Computed values

Calculations on the reaction HF* → F* + H* on Mo(110) precovered with 7.1 F per nm² (1.12 nm² cell) with harmonic transition-state theory on RPBE//rev-vdW-DF2 (remark: the layer rearranges into a higher form than its reference, and a lower one may exist; an adsorbed state may be short-lived; the reactant is unbound in this method, so this means little) yield a log10 of the rate constant of the forward reaction in s⁻¹ at 200 °C of 8.6, a log10 of the rate constant of the forward reaction in s⁻¹ at 300 °C of 9.4 and a log10 of the rate constant of the forward reaction in s⁻¹ at 400 °C of 10.0.
With harmonic transition-state theory on optB88-vdW//rev-vdW-DF2, we obtain for the reaction Mo(NH2)(CO)* → Mo(NH)(CO)* + H* on Mo/N-terminated β-Mo2N(001) (remark: the same calculation in rev-vdW-DF2 missed its lab check on barriers) a log10 of the rate constant of the forward reaction in s⁻¹ at 200 °C of 0.5, a log10 of the rate constant of the forward reaction in s⁻¹ at 300 °C of 2.7, a log10 of the rate constant of the forward reaction in s⁻¹ at 400 °C of 4.3 and a log10 of the site-normalized backward rate constant in s⁻¹ at unit coverages, 300 °C of 1.8.
With harmonic transition-state theory on optB88-vdW//rev-vdW-DF2, we obtain for the reaction Ru(EtCp)2* + O* → Ru(cyclo[C(CH2CH3)CCHCHCH])(EtCp)* + OH* on Ru(10-15) (remark: the same calculation in rev-vdW-DF2 missed its lab check on barriers) a log10(k<sub>f</sub>/s⁻¹) at 200 °C, per site at unit coverages of -1.2, a log10(k<sub>f</sub>/s⁻¹) at 300 °C, per site at unit coverages of 1.1, a log10(k<sub>f</sub>/s⁻¹) at 400 °C, per site at unit coverages of 2.7 and a log10 of the site-normalized backward rate constant in s⁻¹ at unit coverages, 300 °C of -15.3.
Calculations on the reaction Rh(EtCp)* + O* → Rh* + cyclo[C(CH2CH3)(O)CHCHCHCH]* on Rh(211) with harmonic transition-state theory on RPBE//rev-vdW-DF2 (remark: the saddle is only one stage's, and another may be higher; DFT didn't follow the whole path) yield a log10(k<sub>f</sub>/s⁻¹) at 200 °C, per site at unit coverages of -10.8, a log10(k<sub>f</sub>/s⁻¹) at 300 °C, per site at unit coverages of -6.8, a log10(k<sub>f</sub>/s⁻¹) at 400 °C, per site at unit coverages of -3.9 and a log10 of the site-normalized backward rate constant in s⁻¹ at unit coverages, 300 °C of 4.9.